{"compound": "(CO2)(TeF6)", "space_group": "R-3, no. 148", "system": "(10-14) surface plane", "method": "r²SCAN+rVV10", "surface energy [J/m2]": 0.08}
{"compound": "calcium titanate", "space_group": "R3c, no. 161", "system": "(11-20) surface plane", "method": "r2SCAN", "surface energy [J/m2]": 1.24}
{"compound": "scandium titanium nitride (ScTi3N4)", "space_group": "Cmmm, no. 65", "system": "(010) surface plane", "method": "r2SCAN", "surface energy [J/m2]": 1.45}
{"compound": "cadmium beryllium sulfide (CdBe3S4)", "space_group": "P21, no. 4", "system": "(001) surface plane", "method": "r²SCAN+rVV10", "surface energy [J/m2]": 0.68}
{"compound": "LuNiSi2", "space_group": "Cmcm", "system": "(111) surface, no spin", "method": "r2SCAN", "surface energy [J/m2]": 1.63}
{"compound": "BaInGeF", "space_group": "P4/nmm, no. 129", "system": "(102) surface plane", "method": "r²SCAN+rVV10", "surface energy [J/m2]": 0.61}
{"compound": "BeGaAl2GeN5", "space_group": "C2221", "system": "(111) surface", "method": "r2SCAN", "remark": "may be polar", "surface energy [J/m2]": 2.58}
{"compound": "barium gold tin selenide (BaAu2SnSe4)", "space_group": "P422, no. 89", "system": "(110) surface plane", "method": "r2SCAN", "surface energy [J/m2]": 0.36}
{"compound": "Zn23PdO24", "space_group": "C2/m", "system": "(20-1) surface", "method": "r2SCAN", "surface energy [J/m2]": 0.91}
{"compound": "Cu2AlBTe4", "space_group": "I-4, no. 82", "system": "(211) surface plane", "method": "r2SCAN", "remark": "may be polar", "surface energy [J/m2]": 0.49}
{"compound": "tetragonal germanium arsenide", "system": "(101) surface plane", "method": "r2SCAN", "surface energy [J/m2]": 0.34}
{"compound": "LuY4Co4Al3", "space_group": "Pmc21", "system": "(021) surface", "method": "r2SCAN", "surface energy [J/m2]": 1.16}